compound	space group	method	remark	E_form [eV atom⁻¹]	experiment
LaY2ZrO	P4/mmm	LDA	-	-1.27	-
Sc2ZnAl3	#166	PET-OMat-S (machine-learned potential)	-	-0.47	-
CsRb2LiF4	Imm2	r2SCAN+D3(BJ)	-	-2.89	-
WCu5	#155	r²SCAN	-	0.37	-
Na2MgBrClI2	#71	PET-MAD-S 1.6+D3(BJ) (machine-learned potential)	-	-1.74	-
TaW2Cr	#44	MACE-MPA-0 (machine-learned potential)	-	0.01	-
KNa2PO4	#121	GGA-PBEsol	-	-2.26	-
LiNbRhTl	#216	GGA-PBEsol	-	-0.19	-
Pd2Ag2Al	#139	r2SCAN+SOC	-	-0.50	-
Rb2Mg3SiAs4	#21	PET-OMat-S (machine-learned potential)	-	-0.54	-
Ir4Sn3Pb5	#215	PET-MAD-S 1.6 (machine-learned potential)	-	-0.05	-
KSrMgIn	#216	r²SCAN	-	-0.03	-
dipotassium tellurate	#121	SCAN+rVV10	-	-1.51	-
SrRuNiO6	#149	GGA-PBEsol	-	-1.36	-
In2Ga3As4Sb	#8	optB86b-vdW	doubtful: it includes the strain energy of another functional's geometry	-0.21	-
Na2LiInBr4Cl2	#1	r²SCAN	-	-1.66	-
titanium monosilicide	#63	HSE	doubtful: it includes the strain energy of another functional's geometry	-0.82	TiSi (Pnma): formation enthalpy = -39.2 kcal/mol (298 K)
SnPbAuCl7	#1	PET-MAD-S 1.6 (machine-learned potential)	-	-0.96	-
SrMg2InSn	#107	HSE	doubtful: it includes the strain energy of another functional's geometry	-0.43	-
TiCu2Zn	#216	r²SCAN	-	-0.13	-
Rb3K3Te2F2	#69	PET-MAD-S 1.6 (machine-learned potential)	-	-1.94	-
CsRbCaCl4	#107	r²SCAN	-	-2.50	-
Cs5F4Br	#12	r²SCAN	-	-2.67	-
Be2Si2P3Sb	#5	PBEsol+SOC	-	-0.22	-
MgCdF4	#109	optB86b-vdW	doubtful: it includes the strain energy of another functional's geometry	-2.96	-
Mo2S2SeTe	#8	SG4	doubtful: it includes the strain energy of another functional's geometry	-0.71	-
BeCd4SSe4	#44	WC	doubtful: it includes the strain energy of another functional's geometry	-0.57	-
Zr2PtPdSi2	#31	r²SCAN	-	-1.15	-
Hf2Ta3MoC6	P-3m1	SCAN	doubtful: it includes the strain energy of another functional's geometry	-0.68	-
CdZn4STe4	#44	r²SCAN	-	-0.62	-
Hg2Mg3S4Se	#160	r²SCAN	-	-1.07	-
Ti2P	P-62m	GGA-PBEsol	-	-1.17	-